Computed values

single Ni adatom on clean NiSi(010) (Pnma setting with b as the shortest axis), allowing chemical reaction with the surface by r2SCAN+rVV10 (remark: this method missed its lab check; may include a change of the surface itself; it reacts with the surface, and a lower structure may well be missing; the thin slab distorts; the surface is metastable, as it has a lower form) -> adatom adsorption energy vs. free atom, sign chosen so that positive means bound 5.39 eV
amorphous Al2O3 with 7.2 OH per nm², reaction C4H7O2* + H* → nPrCOOH at a full inhibitor layer of butanoic acid (bound by nPrCOOH + OH* → C4H7O2* + H2O; 4.5 per nm²), 1.11 nm² cell by r2SCAN+rVV10 (remark: one patch of a glass that a learned potential made; the slab has a lower form) -> d_TS(H–O) of the bond formed in the reaction 1.01 Å, d_TS(O–H) of the bond cleaved in the reaction 3.01 Å, O-Al interatomic distance at the TS geometry (shorter of two bonds broken in the reaction) 1.91 Å, oxygen–aluminum distance in the transition state for the longer of the two such bonds broken in the reaction 2.66 Å, lower bound on the magnitude of the imaginary vibrational frequency at the transition state 124 cm^-1, zero-point correction to the energy barrier (ΔZPE‡) -0.07 eV
the gas-phase dissociative ionization e⁻ + PtMe3(OH) → PtMe3 + OH⁺ + 2 e⁻ by ωB97M-V//ωB97X-D3(BJ) (remark: not checked against measurements) -> 0 K thermochemical limit for the reaction 16.04 eV
a-Si3N4 slab terminated by NH2 (4.3 nm⁻²) and NH (4.3 nm⁻²), inhibitor layer of iodoethane (bound by EtI + H* → C2H5* + HI), 1.16 nm² surface unit cell by HSE06-D3(BJ)//r2SCAN+rVV10 (remark: r2SCAN+rVV10 missed its lab check on layers' densities and losses; one patch of a glass that a learned potential made; the full layer is unfavourable at 200 °C and 100 Pa; the slab has a lower form; this layer may not form) -> areal density at saturation (limit: no sites left, or further molecules bound more than 0.5 eV less strongly than the first) 5.2 molecules per nm²
SiF3SiF2 + F channel of gas-phase Si2F6 dissociation, parent molecule: hexafluorodisilane by r2SCAN-D4//ωB97X-D3(BJ) (remark: not checked against measurements) -> 0 K bond dissociation energy 6.68 eV
the aqueous cleavage of the B-O bond of BF2-OSi(OH)3 (a cluster model of borosilicate glass) by acid hydrolysis with H3O⁺, 3 further explicit waters, etchant at 1 mol/L, associative path by r2SCAN-D4/SMD//B3LYP-D4 (remark: this method missed its lab check; the change with temperature is unreliable; rough, as its top isn't a saddle; a lower path may exist; probably too high, as the hydronium must stay beside the bond) -> log10(k_Eyring/s⁻¹) per bond at 80 °C with 1 mol/L etchant 5.1, log10(k_Eyring/s⁻¹) per bond at 160 °C with 1 mol/L etchant 4.7
Y2Ru3Ge5 in No. 72, r2SCAN-optimized geometry with lattice parameters c < a < b by r2SCAN + spin-orbit coupling -> v_F (Fermi-surface average) 3.59 ×10⁵ m/s
adsorbed N(CH3)2 on Si-terminated Mo3Si(110) by RPBE//rev-vdW-DF2 (remark: the same calculation in rev-vdW-DF2 missed its lab check) -> formation energy E_f with respect to gaseous CH4, NH3 and H2 2.16 eV
clean Ru(0001), N atom (bonded to H and 2 Si) of intact adsorbed SiMe3(NHSiMe3), adsorption density 0.99 nm⁻² by r2SCAN+rVV10 (remark: at best metastable, as a reacted form is lower) -> length of the N–H bond 1.02 Å, minimum N–Si bond length 1.73 Å, longest N-Si bond distance 1.74 Å, height above the topmost non-hydrogen atom of the adsorbate-free surface 3.4 Å
PCl3 adsorbed on bare Cu(111), coverage 1.14 per nm², intact by rev-vdW-DF2 (remark: at best metastable, as a reacted form is lower in r2SCAN+rVV10) -> shortest P-Cu bond length between adsorbate and surface 2.23 Å
non-crystalline In-Ga oxide of metal composition In:Ga = 1:2, O atom (bonded to 3 In and 1 Ga at 1.97 to 2.41 Å), quenched sample no. 1, free of defects by LAK on r2SCAN geometries (remark: such values missed their lab check; a learned potential made the glass) -> ¹⁷O quadrupole coupling C_Q (eQV_zz/h) 1.15 MHz
Σ51 (117)[1-10] symmetric tilt grain boundary in rock-salt MgO by PBEsol (remark: not checked against measurements) -> work of separation (W_sep) 1.11 J/m2
NaCl (common salt) in No. 225, (111) surface plane, outermost Na atom on one side of a stepped slab, thickness 16.2 Å, in-plane cell 7.92 Å × 7.92 Å, cell angle 60° by r2SCAN (remark: may depend on the slab's thickness) -> partial charge from Bader analysis 0.88 e, d_min(Na-Cl) 2.583 Å
clean Ge(001)-2×1 whose outermost atomic layer is Sb, reaction 2 Sb (top layer) → Sb2(g) + a dimer vacancy (desorption of a group V dimer) at the two atoms of one dimer (bare Sb and bare Sb), surface cell area 2.56 nm² by r2SCAN+rVV10 (remark: for the first to leave a perfect terrace) -> zero-point energy correction to the reaction energy to the separated products -0.06 eV
rutile TiO2 with 2 Al_Ti and 1 V_O per 8-f.u. cell, lowest arrangement found, (101) film strained 50% of the way to the lattice of RuO2, space group P1 by PBEsol (remark: not checked against measurements) -> E(strained) − E(stress-free) 1.2 meV per formula unit, average in-plane normal stress (positive in tension) -1.1 GPa, in-plane strain ε_∥ applied via the basal lattice parameter (> 0 for tension) -0.90 %, film in-plane strain set through cell parameter c (positive in tension) 2.48 %
GaN (gallium mononitride), Mg_Ga defect, ground-state structure at each charge state q by HSE06 (remark: not checked against measurements) -> (0/−) acceptor level above the valence band 0.22 eV, linear pressure coefficient of ε(0/-1) − E_VBM 1 meV/GPa, pressure derivative of the (0/-1) level depth below the conduction-band minimum 37 meV/GPa [experiment: GaN (P63mc): defect level above the valence band 200 meV (for Mg, acceptor)]
polar orthorhombic (Pca21) HfO2 with Ga on 18.8% of the cation sites and compensating vacancies on 4.69% of the O sites, stress-free, one quasi-random Hf26Ga6O61 cell by r2SCAN -> one third of the trace of the static dielectric tensor at fixed strain 21.7, static dielectric tensor component ε_11 at fixed strain, with 1 along the long axis a 19.7, ε_22^S (static) 22.9, clamped static relative permittivity along the polar axis c 22.6
H-passivated Si(100)-2×1 with each dimer atom bonded to one H, reaction Si-H* + Hf(MeCp)2Me(OMe) → Si-Hf(MeCp)2Me* + MeOH (Hf(MeCp)2Me(OMe) = methoxo(methyl)bis(methylcyclopentadienyl)hafnium), 1.18 nm² surface unit cell by r2SCAN+rVV10 (remark: not checked against measurements) -> ΔE, separated reactants → adsorbed products 0.70 eV, ΔE_r for non-interacting reactants going to non-interacting products 0.90 eV, byproduct desorption energy, E_des 0.20 eV
W(110) (bare) against a-Si3N4 terminated by NH2 at 4.3 per nm² and NH at 4.3 per nm², initial uptake of dicarbonyl(methylcyclopentadienyl)(nitrosyl)molybdenum after the inhibitor bis(dimethylamino)dimethylsilane (100 Pa; a layer with a one-molecule gap in each cell wherever it stays), precursor pressure at the surface 10 Pa by transition-state theory on rev-vdW-DF2//r2SCAN+rVV10 (no better than guessing on published processes) (remark: this method missed its lab check on sticking probabilities; first steps on ideal surfaces, not a film's selectivity; one patch of a glass that a learned potential made; the slab has a lower form; this approach missed its lab check on selectivity; uptake on W(110) may be too high) -> lg of the substrate-to-substrate uptake rate ratio, W(110) divided by Si3N4, T = 150 °C 12.9, lg of the substrate-to-substrate uptake rate ratio, W(110) divided by Si3N4, T = 250 °C 11.5, lg of the substrate-to-substrate uptake rate ratio, W(110) divided by Si3N4, T = 350 °C 10.5
polar orthorhombic (Pca21) ZrO2 with Ge on 3.12% of the cation sites, no applied stress, random alloy modelled by one Zr31GeO64 SQS, single-domain, axis convention: 1 the longest axis, 3 parallel to P on the fluorite-referenced branch by r2SCAN (remark: not checked against measurements) -> piezoelectric stress coefficient e33 -1.58 C/m2, piezoelectric stress coefficient e31 -2.22 C/m2, piezoelectric stress coefficient e32 -1.96 C/m2, piezoelectric stress coefficient e15 -0.38 C/m2, piezoelectric stress coefficient e24 0.87 C/m2
Σ19 (331)[1-10] symmetric tilt grain boundary in CsCl-type NiAl by r2SCAN (remark: not checked against measurements; a lower structure may exist) -> excess energy of the grain boundary per unit area 1.379 J/m2, excess volume per unit area 0.32 Å
fcc Rh(111) under a monolayer of hexagonal BN, 100 Å² surface supercell by PBEsol + Boltzmann transport (remark: the same calculation in r2SCAN missed its lab check) -> drift-momentum loss fraction 1 − p on electron scattering (specular = 0) 0.632, (ρ − ρ_bulk)·d per surface of a thick film 3.30 μΩ cm nm
cubic diamond (carbon), Cd_C defect, q = +1, S = 3/2, without phonon–carrier scattering, n_def = 1×10²⁰ cm⁻³ by PBEsol (partly with r2SCAN force constants) + T-matrix and Boltzmann transport (remark: the same calculation in r2SCAN missed its lab check on dopants that give free carriers; leaves out scattering by the defect's spin or reorientation; from a small supercell, whose images affect the defect strongly) -> average inverse relaxation time for phonon-defect scattering at 4 THz (force-constant change ΔK only) 0.48 ns⁻¹, average inverse relaxation time for phonon-defect scattering at 6 THz (force-constant change ΔK only) 2.6 ns⁻¹, average inverse relaxation time for phonon-defect scattering at 8 THz (force-constant change ΔK only) 10 ns⁻¹, average inverse relaxation time for phonon-defect scattering at 12 THz (force-constant change ΔK only) 260 ns⁻¹, average inverse relaxation time for phonon-defect scattering at 16 THz (force-constant change ΔK only) 140 ns⁻¹, average inverse relaxation time for phonon-defect scattering at 24 THz (force-constant change ΔK only) 100 ns⁻¹
rock salt AlN with Zn on 8.33% of the cation sites and Zr on 8.33% of the cation sites, stress-free, one quasi-random Al40Zn4Zr4N48 cell by HSE06 on r2SCAN+rVV10 geometries (remark: not checked against measurements) -> valence band top measured from that of the wurtzite phase, using anion alignment 0.31 eV, CBO with respect to the wurtzite phase (anion-aligned, positive if higher than in wurtzite) -0.17 eV
an O vacancy near the interface of amorphous HfO2 on amorphous In3GaZn2O8, 0.7 Å into the amorphous In3GaZn2O8 from interface 2, at a site bonded to 1 Hf + 3 In by HISS (remark: one site in one model; a metastable level in HSE06; the glass itself may hold the carrier; the same calculation in HSE06 missed its lab check) -> thermodynamic transition level ε(+1/0) relative to the valence band maximum of amorphous In3GaZn2O8 2.68 eV
YGe3 in No. 63, r2SCAN-optimized geometry with lattice parameters c < a < b by r2SCAN + Boltzmann transport with a constant mean free path (remark: not checked against measurements) -> orbital magnetoresistance with the field perpendicular to the current (three-axis average, field × mean free path = 100 T nm) 3.2 %, orbital magnetoresistance with the field perpendicular to the current (three-axis average, field × mean free path = 1000 T nm) 63 %, longitudinal orbital MR (three-axis average, field × mean free path = 100 T nm) 1.7 %, longitudinal orbital MR (three-axis average, field × mean free path = 1000 T nm) 29 %
InGaZnO4 (indium gallium zinc oxide) in No. 10, Zn_Ga-Zn_Ga pair, Ga and Zn ordered in rows, charge -1, spin 1/2, about Cs symmetry, nucleus: O with 1 Ga at 1.88 Å and 2 Zn at 1.94 to 1.97 Å, 2.81 Å from the atom with the most spin, mean of 2 alike by r2SCAN on HSE06 geometries -> nuclear quadrupole coupling constant of ¹⁷O 4.09 MHz, integrated spin magnetization in the atom's Voronoi volume 0.037 electrons
TiAlN2 in No. 141, copper diffusion by exchange with a vacancy, ordered alloy, substitutional on the N site, paired with a N vacancy by PBEsol on r2SCAN geometries (remark: not checked against measurements; activation energies built on it missed their lab check) -> migration energy for three-dimensional diffusion 3.33 eV, highest saddle-point energy for solute jumps, relative to the most stable solute–vacancy pair 1.54 eV
alpha-GeSe in Pnma, interstitial Ru by r2SCAN+rVV10 with HSE06 band edges (remark: a lower state may be missing; a charge may not be stable; unreliable, as a larger cell changes the relaxation energy greatly) -> mean phonon energy ħω for hole capture at q = -1 17 meV
S substituting for Sc at the coincidence interface of Al3Sc(111) with Si-terminated 3C-SiC(111), minimum-energy site, areal solute density 1/1.16 nm⁻², commensurate 4:13 surface cells, θ = 13.9°, ε(SiC) = 4.1%, 4.1% by r2SCAN (remark: an idealized interface, with no sites tried inside the SiC) -> distance between the sulfur solute and its closest silicon neighbor 2.14 Å, distance between the sulfur solute and its closest aluminum neighbor 2.61 Å, net atomic charge of the S solute (Bader) -1.62 e, Hirshfeld spin moment of the S solute 0.00 Bohr magnetons, V_Vor(S solute) 17.2 Å³
hexafluoroacetylacetone (enol) adsorbed on bare α-MoO3(010), coverage 0.77 per nm², intact by RPBE-D3//r2SCAN+rVV10 (remark: not checked against measurements) -> adsorption energy E_ads (negative = exothermic) -0.27 eV
gaseous TaF2⁻, triplet, anion of: tantalum difluoride by PBE0-D3(BJ)//ωB97X-D3(BJ) (remark: the singlet is spin-contaminated, so the true gap is probably about twice this; a ground state's spin is unsure) -> E(singlet) − E(triplet) 0.21 eV